Calculated properties

hexagonal Li3PdGa2Al3 (space group #189) by optB88-vdW -> N(E) within ~0.4 eV of E_F 0.296 states/eV per atom